compound & symmetry & system & functional & remark & result \\
\hline
Ta$_3$NbV & C2/m, No. 12 & W$_{\mathrm{Ta}}$ (next to 2 Nb, 8 Ta and 4 V), 16.7% W-doped & DFT-LDA & - & density of states within about 0.4 eV of the Fermi level 1.312 states/eV per atom \\
TiPt9Pd2 & P4/mmm & neutral Pd vacancy, 24-atom cell & DFT (PBEsol) & - & density of states within about 0.4 eV of the Fermi level 1.044 states/eV per atom \\
6R-tantalum(IV) sulfide & - & Nb$_{\mathrm{Ta}}$ (site 2 of 2), 25% Nb-doped & optB88-vdW & - & density of states within about 0.4 eV of the Fermi level 0.544 states/eV per atom \\
BaPd$_3$Ga$_2$ & P6/mmm, No. 191 & neutral V$_{\mathrm{Ba}}$, simulation box of 36 atoms & DFT (PBEsol) & - & density of states within about 0.4 eV of the Fermi level 0.302 states/eV per atom \\
Sc2CoSi2 & P4/mbm & neutral Sc vacancy, 30-atom cell & hybrid DFT (HSE06) & - & density of states within about 0.4 eV of the Fermi level 0.445 states/eV per atom \\
Co & Fm-3m & Pb substituting for Co, 1 in 27 & DFT (PBEsol) & - & density of states within about 0.4 eV of the Fermi level 1.088 states/eV per atom; spin polarisation near the Fermi level -59.66 %; largest spin moment on one atom 1.704 μB \\
MgSc$_3$Au$_2$ & Pmc2$_1$, No. 26 & - & mBEEF & - & density of states within about 0.4 eV of the Fermi level 0.653 states/eV per atom \\
copper germanium sulfide (Cu$_2$GeS$_3$) & Imm2, No. 44 & Si$_{\mathrm{S}}$ (next to 2 Cu and 2 Ge), 1 of 15 replaced & DFT (PBEsol) & - & density of states within about 0.4 eV of the Fermi level 0.243 states/eV per atom \\
Sr2Au3Ga6 & P-62m & - & r²SCAN+rVV10 & - & density of states within about 0.4 eV of the Fermi level 0.379 states/eV per atom \\
LaTi3O7 & P21/m & N substituting for O (site 5 of 7), 1 in 28 & mBEEF & doubtful: a missing or small moment may come from starting with too little spin, or none & density of states within about 0.4 eV of the Fermi level 0.215 states/eV per atom \\
CeAl$_2$Ge$_2$ & P$\bar{3}$m1, No. 164 & neutral V$_{\mathrm{Al}}$, simulation box of 30 atoms & PBEsol+SOC & - & density of states within about 0.4 eV of the Fermi level 1.644 states/eV per atom; net spin moment of the cell 4.65 μB; largest spin moment on one atom 0.666 μB; largest orbital moment on one atom, in size 0.532 μB \\
rock-salt gallium(II) telluride & Fm$\bar{3}$m, No. 225 & Pb$_{\mathrm{Ga}}$, 1 of 27 replaced & DFT-LDA & doubtful & density of states within about 0.4 eV of the Fermi level 0.483 states/eV per atom \\
ZrRh$_3$Zn$_2$ & P$\bar{3}$m1, No. 164 & neutral Zn$_{\mathrm{Zr}}$, simulation box of 36 atoms & HISS & - & density of states within about 0.4 eV of the Fermi level 0.284 states/eV per atom \\
khatyrkite (Al$_2$Cu) & - & Ti$_{\mathrm{Cu}}$, 12.5% Ti-doped & DFT-LDA & - & density of states within about 0.4 eV of the Fermi level 0.385 states/eV per atom \\
Cu2C3S3 & P-1 & Al substituting for C (site 1 of 3), 1 in 12 & DFT-LDA & - & density of states within about 0.4 eV of the Fermi level 0.239 states/eV per atom \\
TiMoCo$_6$ & Pmm2, No. 25 & neutral Mo$_{\mathrm{Ti}}$, simulation box of 32 atoms & DFT (r2SCAN) & doubtful & density of states within about 0.4 eV of the Fermi level 0.834 states/eV per atom; spin polarisation near the Fermi level -40.47 %; net spin moment of the cell 27.26 μB; largest spin moment on one atom 1.618 μB \\
CsRbHgF6 & P3m1 & neutral Cs interstitial, 27-atom cell & hybrid DFT (HSE06) & - & density of states within about 0.4 eV of the Fermi level 0.528 states/eV per atom \\
FeZnSnO$_4$ & Imma, No. 74 & neutral Fe$_{\mathrm{Sn}}$, simulation box of 28 atoms & hybrid DFT (HSE06) & - & density of states within about 0.4 eV of the Fermi level 0.023 states/eV per atom; spin polarisation near the Fermi level -97.65 %; net spin moment of the cell 22 μB; largest spin moment on one atom 3.885 μB \\
GdCd$_2$ & P6/mmm, No. 191 & Lu$_{\mathrm{Gd}}$, 25% Lu-doped & DFT (r2SCAN) & - & density of states within about 0.4 eV of the Fermi level 0.571 states/eV per atom; spin polarisation near the Fermi level 16.49 %; net spin moment of the cell 23.46 μB; largest spin moment on one atom 7.483 μB \\
ZrNi$_2$Si$_2$ & I4/mmm, No. 139 & - & HISS & - & density of states within about 0.4 eV of the Fermi level 0.346 states/eV per atom \\
CoCrP2 & Pmc21 & - & DFT (PBEsol) & - & density of states within about 0.4 eV of the Fermi level 0.658 states/eV per atom; spin polarisation near the Fermi level -7.31 %; largest spin moment on one atom 0.744 μB \\
Sr$_3$Ir$_4$Sn$_4$ & I$\bar{4}$2m, No. 121 & neutral Sn$_{\mathrm{Sr}}$, simulation box of 33 atoms & hybrid DFT (HSE06) & - & density of states within about 0.4 eV of the Fermi level 0.394 states/eV per atom \\
ruthenium monoboride (RuB) & P$\bar{6}$m2, No. 187 & W$_{\mathrm{Ru}}$, 1 of 18 replaced & DFT (r2SCAN) & - & density of states within about 0.4 eV of the Fermi level 0.319 states/eV per atom \\
SrZnSn$_2$ & P2$_1$/m, No. 11 & - & hybrid DFT (HSE06) & - & density of states within about 0.4 eV of the Fermi level 0.201 states/eV per atom \\